First-principles data

Formula  System  Functional  Remark  ¹⁷O C_Q [MHz]  Asymmetry parameter η of the electric field gradient tensor
amorphous InGaZnO4 of low density (5.53 g/cm³)  O atom (bonded to 1 Ga and 3 Zn; 3.06 Å from the defect) at interstitial H (charge +1; as a hydroxyl; nearest metals In at 2.5 Å, Zn at 2.6 Å, Zn at 2.8 Å, Ga at 2.9 Å and Zn at 3.2 Å)  r2SCAN meta-GGA  such values missed their lab check; a learned potential made the glass  -2.85  0.67